Relaxed structures from a DFT study of these cases:
- Pd in place of one Si atom in the top plane of the Si-terminated hexagonal MoSi2(10-11) surface
- Pd in place of one Si atom 0.6 Å below the Si-terminated hexagonal MoSi2(10-11) surface
- Pd in place of one Si atom 2.7 Å below the Si-terminated hexagonal MoSi2(10-11) surface
- Pd in place of one Si atom 4.5 Å below the Si-terminated hexagonal MoSi2(10-11) surface

They can include metastable forms, forms that only their symmetry keeps from distorting, and reference structures, such as a clean host or a free molecule. Many lattices were held, and may come from another functional. Learned potentials proposed many of the starting structures, and made any amorphous part.

A slab (18 Mo, 1 Pd and 39 Si atoms), relaxed in rev-vdW-DF2 with the first 18 atoms held:
58
Lattice="8.0505 0 0 -2.6412 8.8361 0 0 0 23.8" pbc="T T F"
Si 4.406 2.539 5.5
Si 6.859 3.272 5.518
Si 3.085 6.957 5.5
Si 5.538 7.69 5.518
Si 1.932 0.578 6.096
Si 0.611 4.996 6.096
Mo 4.406 0.114 6.648
Si 6.879 0.835 6.639
Mo 3.085 4.532 6.648
Si 5.559 5.253 6.639
Mo 0.622 2.592 7.217
Mo -0.699 7.01 7.217
Si 3.085 2.107 7.795
Mo 5.548 2.862 7.786
Si 1.764 6.525 7.795
Mo 4.228 7.28 7.786
Si 0.632 0.189 8.338
Si -0.689 4.607 8.338
Si 5.499 0.482 8.894
Si 1.748 4.175 8.875
Si 4.177 4.893 8.899
Si 0.429 8.593 8.871
Si 7.311 2.186 9.507
Si 5.987 6.602 9.498
Si 2.881 6.862 10.048
Mo 1.731 1.717 10.068
Si 4.206 2.441 10.05
Mo 0.408 6.139 10.068
Mo 5.991 4.206 10.606
Mo 4.654 8.628 10.612
Mo 4.184 0.04 11.186
Si 0.409 3.705 11.236
Mo 2.863 4.462 11.19
Si -0.92 8.131 11.2
Si 4.638 6.183 11.736
Si 5.955 1.78 11.763
Si 0.338 1.344 12.325
Si -0.979 5.783 12.296
Si 2.797 2.103 12.382
Si 1.507 6.493 12.385
Si 4.589 3.802 13.046
Si 3.274 8.243 13.032
Mo -0.998 3.337 13.385
Mo 5.727 7.73 13.356
Si 0.143 8.464 13.512
Si 1.451 4.048 13.623
Mo 4.582 1.36 14.06
Mo 3.325 5.776 14.099
Mo 1.44 1.609 14.516
Mo 0.096 6.075 14.503
Si 5.788 5.333 14.712
Si 7.083 0.933 14.839
Si 3.183 3.334 15.227
Si 1.898 7.77 15.161
Si 4.511 7.481 15.735
Si -1.187 8.021 15.729
Si 5.792 2.908 15.773
Pd 0.029 3.512 15.949

A slab (18 Mo, 1 Pd and 39 Si atoms), relaxed in rev-vdW-DF2 with the first 18 atoms held:
58
Lattice="8.0505 0 0 -2.6412 8.8361 0 0 0 23.8" pbc="T T F"
Si 4.406 2.539 5.5
Si 6.859 3.272 5.518
Si 3.085 6.957 5.5
Si 5.538 7.69 5.518
Si 1.932 0.578 6.096
Si 0.611 4.996 6.096
Mo 4.406 0.114 6.648
Si 6.879 0.835 6.639
Mo 3.085 4.532 6.648
Si 5.559 5.253 6.639
Mo 0.622 2.592 7.217
Mo -0.699 7.01 7.217
Si 3.085 2.107 7.795
Mo 5.548 2.862 7.786
Si 1.764 6.525 7.795
Mo 4.228 7.28 7.786
Si 0.632 0.189 8.338
Si -0.689 4.607 8.338
Si 5.499 0.484 8.896
Si 1.746 4.171 8.878
Si 4.175 4.892 8.899
Si 0.427 8.596 8.867
Si 7.31 2.191 9.511
Si 5.986 6.597 9.496
Si 2.879 6.856 10.048
Mo 1.726 1.718 10.072
Si 4.201 2.441 10.057
Mo 0.409 6.134 10.072
Mo 5.984 4.208 10.606
Mo 4.652 8.621 10.615
Mo 4.178 0.044 11.176
Mo 2.865 4.452 11.194
Si -0.921 8.122 11.202
Si 0.409 3.718 11.253
Si 5.945 1.781 11.748
Si 4.638 6.181 11.741
Si 0.334 1.354 12.31
Si -0.983 5.757 12.322
Si 2.793 2.101 12.411
Si 1.468 6.493 12.385
Si 3.267 8.226 12.999
Si 4.543 3.796 13.104
Mo 7.046 3.312 13.38
Mo -2.313 7.74 13.358
Si 0.131 8.456 13.501
Si 1.545 4.029 13.684
Mo 3.29 5.872 14.017
Mo 4.601 1.31 14.052
Mo 1.367 1.618 14.534
Mo 0.075 6.05 14.543
Si 7.057 0.921 14.733
Si 5.716 5.325 14.772
Si 1.864 7.788 15.151
Pd 3.332 3.387 15.481
Si 4.53 7.467 15.706
Si -1.17 8.048 15.736
Si 5.709 3.003 15.751
Si 0.097 3.564 15.767

A slab (18 Mo, 1 Pd and 39 Si atoms), relaxed in rev-vdW-DF2 with the first 18 atoms held:
58
Lattice="8.0505 0 0 -2.6412 8.8361 0 0 0 23.8" pbc="T T F"
Si 4.406 2.539 5.5
Si 6.859 3.272 5.518
Si 3.085 6.957 5.5
Si 5.538 7.69 5.518
Si 1.932 0.578 6.096
Si 0.611 4.996 6.096
Mo 4.406 0.114 6.648
Si 6.879 0.835 6.639
Mo 3.085 4.532 6.648
Si 5.559 5.253 6.639
Mo 0.622 2.592 7.217
Mo -0.699 7.01 7.217
Si 3.085 2.107 7.795
Mo 5.548 2.862 7.786
Si 1.764 6.525 7.795
Mo 4.228 7.28 7.786
Si 0.632 0.189 8.338
Si -0.689 4.607 8.338
Si 5.495 0.48 8.889
Si 1.745 4.172 8.869
Si 4.17 4.9 8.904
Si 0.424 8.595 8.858
Si 7.286 2.179 9.529
Si 5.976 6.582 9.516
Mo 1.726 1.728 10.059
Si 4.214 2.431 10.063
Mo 0.413 6.126 10.072
Si 2.877 6.866 10.06
Mo 5.96 4.202 10.619
Mo 4.675 8.62 10.592
Mo 4.113 0.058 11.151
Si 0.381 3.701 11.209
Mo 2.849 4.461 11.189
Si -0.917 8.102 11.199
Si 5.936 1.671 11.825
Si 4.565 6.263 11.805
Si 0.322 1.319 12.326
Si -0.952 5.761 12.305
Si 2.775 2.116 12.383
Si 1.54 6.569 12.421
Si 4.576 3.82 13.015
Pd 3.333 8.304 13.158
Mo 7.031 3.307 13.379
Mo -2.176 7.676 13.387
Si 1.433 4.075 13.503
Si 0.175 8.523 13.493
Mo 3.277 5.707 14.101
Mo 4.512 1.49 14.189
Mo 1.395 1.666 14.533
Mo 0.067 6.07 14.564
Si 7.052 1.085 14.845
Si 5.744 5.318 14.774
Si 1.833 7.799 15.149
Si 3.15 3.416 15.16
Si 4.375 7.555 15.553
Si -1.187 8.108 15.722
Si 5.813 3.087 15.784
Si 0.136 3.632 15.751

A slab (18 Mo, 1 Pd and 39 Si atoms), relaxed in rev-vdW-DF2 with the first 18 atoms held:
58
Lattice="8.0505 0 0 -2.6412 8.8361 0 0 0 23.8" pbc="T T F"
Si 4.406 2.539 5.5
Si 6.859 3.272 5.518
Si 3.085 6.957 5.5
Si 5.538 7.69 5.518
Si 1.932 0.578 6.096
Si 0.611 4.996 6.096
Mo 4.406 0.114 6.648
Si 6.879 0.835 6.639
Mo 3.085 4.532 6.648
Si 5.559 5.253 6.639
Mo 0.622 2.592 7.217
Mo -0.699 7.01 7.217
Si 3.085 2.107 7.795
Mo 5.548 2.862 7.786
Si 1.764 6.525 7.795
Mo 4.228 7.28 7.786
Si 0.632 0.189 8.338
Si -0.689 4.607 8.338
Si 5.51 0.484 8.899
Si 4.131 4.907 8.886
Si 0.432 8.587 8.864
Si 1.684 4.151 8.969
Si 7.325 2.203 9.543
Si 5.962 6.596 9.504
Mo 1.783 1.65 10.044
Si 4.208 2.406 10.045
Mo 0.396 6.213 10.031
Si 2.881 6.863 10.051
Mo 5.845 4.206 10.598
Mo 4.641 8.624 10.631
Mo 4.167 0.033 11.203
Pd 0.37 3.692 11.215
Mo 2.931 4.478 11.205
Si -0.94 8.108 11.227
Si 4.647 6.203 11.743
Si 5.946 1.773 11.761
Si 0.306 1.408 12.31
Si -0.949 5.677 12.293
Si 2.749 2.078 12.385
Si 1.459 6.481 12.378
Si 3.234 8.217 13.034
Si 4.523 3.792 13.052
Mo 5.692 7.718 13.387
Mo 6.921 3.286 13.475
Si 1.387 4.032 13.499
Si 0.106 8.452 13.537
Mo 4.559 1.348 14.108
Mo 3.239 5.766 14.09
Mo 1.368 1.606 14.554
Mo 0.057 6.046 14.554
Si 7.023 0.904 14.776
Si 5.715 5.324 14.756
Si 3.15 3.333 15.166
Si 1.858 7.755 15.184
Si 4.472 7.451 15.743
Si 5.759 3.029 15.813
Si 0.099 3.607 15.768
Si -1.221 8.015 15.764
